HSE gives the vacancy-W pair (V(Zn)–W(In)) in GaInO4Zn (P2/m) (Ga and Zn ordered in rows, charge 0, spin 1/2, on the In site with 6 O at a mean 2.19 Å, about C1 symmetry, nucleus: In with 6 O at 2.15 to 2.22 Å, 3.32 Å from the atom with the most spin) (remark: sensitive to the k-mesh; rough, as it's sensitive to the k-mesh; the isotropic part lacks core polarization) a ¹¹⁵In HFC tensor principal value closest to zero of 190 MHz, a ¹¹⁵In A-tensor principal component (middle in magnitude) of 191 MHz and a principal ¹¹⁵In hyperfine coupling constant of largest magnitude of 199 MHz. HSE gives the Mo-Ga pair (Mo(In)–Ga(In)) in bixbyite In2O3 (charge +1, spin 1, on the In site with 6 O at a mean 2.18 Å and the In site with 6 O at a mean 2.19 Å, about C1 symmetry, nucleus: In with 6 O at 2.16 to 2.27 Å, 3.38 Å from the atom with the most spin) (remark: the isotropic part lacks core polarization) a ¹¹⁵In HFC tensor principal value closest to zero of 110 MHz, a ¹¹⁵In A-tensor principal component (middle in magnitude) of 110 MHz and a principal ¹¹⁵In hyperfine coupling constant of largest magnitude of 115 MHz. HSE predicts that the Co-In pair (Co(i)–In(Si)) in Si (charge 0, spin 1, about C3v symmetry, nucleus: In with 4 Si at 2.47 to 2.59 Å and 1 Co at 2.57 Å, part of the defect, 2.57 Å from the atom with the most spin) (remark: the isotropic part lacks core polarization) has a ¹¹⁵In HFC tensor principal value closest to zero of 6.78 MHz, a ¹¹⁵In A-tensor principal component (middle in magnitude) of 6.78 MHz and a principal ¹¹⁵In hyperfine coupling constant of largest magnitude of -17.8 MHz. HSE predicts that a Pt-for-In substitution (Pt(In)) in InP (charge +1, spin 1, about Cs symmetry, nucleus: In with 4 P at 2.55 to 2.59 Å, 4.18 Å from the atom with the most spin, mean of 2 alike) (remark: the ground state is unsure; the isotropic part lacks core polarization) has a ¹¹⁵In HFC tensor principal value closest to zero of 9.63 MHz, a ¹¹⁵In A-tensor principal component (middle in magnitude) of 10.8 MHz and a principal ¹¹⁵In hyperfine coupling constant of largest magnitude of 28.6 MHz.